PBEsol predicts that a Co2YZn(11-20) slab [R3m] (film thickness 8.0 Å) has a DOS near E_F (about ±0.2 eV) of 1.026 states/eV per atom, a spin polarization around the Fermi energy of -43.10 % and a maximum local spin moment of 1.334 μ_B.
r2SCAN gives the (010) surface of Rh6NiAl5 [Cmmm] (6.3 Å film) a DOS near E_F (about ±0.2 eV) of 0.571 states/eV per atom, a spin polarization around the Fermi energy of -23.37 % and a maximum local spin moment of 0.989 μ_B.
PBEsol gives an InRh5Ta4(1 0 1) slab [P4/mmm] (film thickness 8.5 Å) a DOS near E_F (about ±0.2 eV) of 0.869 states/eV per atom.
HISS+SOC predicts that ordered Ba0.5Sr0.5F [R-3m] has a DOS near E_F (about ±0.2 eV) of 0.186 states/eV per atom and a Fermi velocity averaged over the Fermi surface of 3.154 10⁵ m/s.